Computed values

Within r2SCAN+rVV10 with HSE06 band edges, the monoclinic gallium(III) selenide (010)/cubic lanthanum hafnate (110) interface is found to have a ΔE_v (Ga2Se3 relative to La2Hf2O7) of 2.09 eV and a ΔE_c (Ga2Se3 relative to La2Hf2O7) of -1.76 eV.
Within r2SCAN, Sc5ZrN4 (C2/m) is found to have a net magnetization of 0.00 μB/atom.
ZrSi2 on GaSb(001) was studied in r2SCAN with HSE06 band edges (remark: this method failed a lab check: a barrier's change between two contacts on one III–V crystal; this method failed a lab check: a barrier's change between two nitrides or other such compounds on Si or Ge), where its n-type barrier height equals 0.369 eV and its p-type barrier height equals 0.169 eV.
Within r2SCAN+rVV10 with HSE06 band edges, gallium germanium telluride/tin selenide bilayer (remark: this method failed a lab check: barrier for holes) is found to have a ΔE_v (SnSe relative to GaGeTe) of 0.675 eV.
Within r2SCAN+rVV10, P63mc BeO(11-20) on R-3 TiNb3O6(11-20) is found to have a work of separation W_sep of 0.687 J/m², a shortest interfacial contact distance of 1.62 angstrom and an interface dipole potential step ΔV of 0.423 eV.
Fm-3m Ag(111) on P-421c Pd4S(110), fit 3 was studied in r2SCAN+rVV10, where its work of separation W_sep equals 2.73 J/m², its shortest interfacial contact distance equals 2.61 angstrom and its work function difference (Ag minus Pd4S) equals -0.171 eV.
Within r2SCAN, Zr3Sr on top of amorphous silica (remark: a learned potential made the glass) is found to have an effective work function of 2.92 eV, a work function of the separated electrode of 2.42 eV and a rigid work of separation of 2.70 J/m².
Within r2SCAN+rVV10, a film of cubic copper(111) on hexagonal sodium peroxide (10-10), lattice match 2 is found to have a shortest interfacial contact distance of 2.22 angstrom and an interface dipole potential step ΔV of 3.00 eV.
the monoclinic strontium germanate (11-1)/monoclinic strontium metasilicate (100) interface, lattice match 4 was studied in r2SCAN+rVV10 with HSE06 band edges, where its ΔE_v (SrGeO3 relative to SrSiO3) equals -0.995 eV and its ΔE_c (SrGeO3 relative to SrSiO3) equals -2.18 eV.
Within r2SCAN+rVV10 with HSE06 band edges, the cubic potassium tantalate (110)/monoclinic lead sesquioxide (100) interface is found to have a ΔE_v (KTaO3 relative to Pb2O3) of -1.46 eV and a ΔE_c (KTaO3 relative to Pb2O3) of -0.0225 eV.
the interface of germanium with ZnS0.5Se0.25Te0.25 grown on Ge(110) was studied in HSE06 with spin–orbit coupling, where its ΔE_v (Ge relative to ZnS0.5Se0.25Te0.25) equals 1.33 eV, its calculated band gap of Ge equals 0.716 eV and its calculated band gap of ZnS0.5Se0.25Te0.25 equals 2.17 eV.
Fm-3m RbF(100) on I-42d CuInS2(101) was studied in r2SCAN+rVV10, where its work of separation W_sep equals 0.465 J/m², its shortest interfacial contact distance equals 2.10 angstrom and its interface dipole potential step ΔV equals -2.20 eV.
Within r2SCAN+rVV10, a film of orthorhombic dysprosium chloride (010) on trigonal GST(0001) is found to have a work of separation W_sep of 0.202 J/m², a shortest interfacial contact distance of 3.76 angstrom and an interface dipole potential step ΔV of -0.0837 eV.
a film of rhombohedral RbErS2(10-14) on rhombohedral Ba3As2O8(01-12) was studied in r2SCAN+rVV10, where its work of separation W_sep equals 0.640 J/m², its shortest interfacial contact distance equals 2.26 angstrom and its interface dipole potential step ΔV equals 0.302 eV.
the interface between tungsten(110) and orthorhombic perovskite-structured strontium hafnate (001) was studied in r2SCAN+rVV10 with HSE06 band edges, where its n-type barrier height equals 1.63 eV.
Ru(0001) on Ta2O5(110) (B-type pentoxide structure) was studied in r2SCAN+rVV10 (remark: this method failed a lab check: a work of adhesion's change between two substrates), where its work of separation W_sep equals 1.48 J/m², its interfacial work of adhesion (bounded above by 2γ of the metal) equals 1.48 J/m² and its contact angle θ equals 123 deg.
Within r2SCAN+rVV10, a film of rhombohedral PtCoO2(11-20) on orthorhombic disilicon dinitride oxide (010), lattice match 2 is found to have a shortest interfacial contact distance of 1.69 angstrom and an interface dipole potential step ΔV of -1.08 eV.
Within r2SCAN+rVV10, a film of cubic gallium nitride (110) on cubic aluminum phosphide (110) is found to have a work of separation W_sep of 2.01 J/m², a shortest interfacial contact distance of 1.77 angstrom and an interface dipole potential step ΔV of -0.321 eV.
a film of cubic gallium nitride (110) on orthorhombic arsenic pentoxide (110) was studied in r2SCAN+rVV10, where its shortest interfacial contact distance equals 1.78 angstrom.
Within r2SCAN+rVV10, Pnnm NiSb2(101) on P63mc CdS(10-10) (remark: this method failed a lab check: work of separation) is found to have a work of separation W_sep of 0.625 J/m².
Within r2SCAN+rVV10 with HSE06 band edges, the cubic potassium chloride (100)/orthorhombic platinum tetrafluoride (010) interface is found to have a ΔE_v (KCl relative to PtF4) of 1.61 eV and a ΔE_c (KCl relative to PtF4) of 4.90 eV.
SnS on PtTeSe was studied in r2SCAN+rVV10, where its interlayer adhesion energy equals 22.0 meV/Å^2, its interlayer separation equals 3.14 angstrom and its potential step due to the interface dipole equals -0.482 eV.
a film of trigonal Ni2In3(01-11) on indium monoselenide (0001) (P63/mmc) was studied in r2SCAN+rVV10, where its shortest interfacial contact distance equals 2.41 angstrom and its interface dipole potential step ΔV equals -0.106 eV.
a film of hexagonal hafnium(10-11) on tetragonal tin dioxide (101) was studied in r2SCAN+rVV10, where its shortest interfacial contact distance equals 1.99 angstrom and its interface dipole potential step ΔV equals -1.34 eV.
the interface of Pb0.5Sr0.5GeO3 with lanthanum aluminate grown on Pb0.5Sr0.5GeO3(001) was studied in a dielectric-dependent hybrid with spin–orbit coupling (remark: this method failed a lab check: barrier for electrons), where its ΔE_c (LaAlO3 relative to Pb0.5Sr0.5GeO3) equals 3.53 eV.
Within r2SCAN, PrCuAl3 (I4mm) is found to have an atomic volume of 19.1 Å3/atom.
Fm-3m Rh(111) on P-1 In4Sn3O12(001) was studied in r2SCAN+rVV10 with HSE06 band edges (remark: this method failed a lab check: a barrier's change between two metals on one substrate), where its n-type barrier height equals -0.0981 eV and its p-type barrier height equals 2.88 eV.
Within r2SCAN+rVV10, a film of tetragonal silver indium telluride (110) on tetragonal barium titanate (210), lattice match 2 is found to have a work of separation W_sep of 0.727 J/m², a shortest interfacial contact distance of 2.11 angstrom and an interface dipole potential step ΔV of 1.18 eV.
Within r2SCAN+rVV10 with HSE06 band edges, orthorhombic SrSn(010) on cubic indium antimonide (110) (remark: this method failed a lab check: a barrier's change between two metals on one substrate) is found to have an n-type barrier height of -0.0639 eV and a p-type barrier height of 0.153 eV.
Be2Ge2SbP3 (#5) was studied in HSE06 with spin-orbit coupling where it matters, at 300 K, where its m*_DOS,e (HSE06) equals 0.50 m_e.
the 1L-MoS2/zinc(10-10) interface was studied in r2SCAN+rVV10, where its vacuum level change (sheet-covered minus bare surface) equals 0.318 eV.
the interface between molybdenum(110) and B-type pentoxide-structured tantalum pentoxide (100) was studied in r2SCAN+rVV10, where its interface spacing equals 1.74 angstrom.